## Hg$_{2}$S$_{3}$TeZn$_{2}$ [R3m]
r2SCAN results
E$_{form}$: -0.44 eV atom⁻¹

## SiC [P3m1], +0.75% shear strain between [11-20] and [0001]
GFN1-xTB (tight binding) results
remark: doubtful
average electron effective mass: 0.60 mₑ
experiment: unstrained SiC (phase not stated): electron mass = 0.6 m_e (mean value)

## Ag$_{2}$S$_{4}$SnZn [I$\bar{4}$2m], pressure: 1.5 GPa
r2SCAN results
average volume per atom: 22.4 A^3/atom

## Sr2UP2O10 [C2/m]
MACE-MPA-0 (machine-learned potential) results
E$_{form}$: -3.02 eV atom⁻¹

## HgInGa4S8 [P-42m], on the lattice of HgInGa4Se8
r2SCAN results
average nearest-neighbor distance ⟨d$_{NN}$⟩: 2.401 Å
average distance from the S site to its 3 nearest neighbors: 2.457 Å

## Cl [Cmce], pressure: 6 GPa
DD-PBE0 results
calculated minimum direct energy gap: 4.492 eV

## NbCo7 [Fm-3m]
PBEsol+DMFT results
calculated bandgap energy: 0.00 eV

## MoO$_{5}$Sr$_{2}$ [C2]
MGGAC results
calculated bandgap energy: 3.52 eV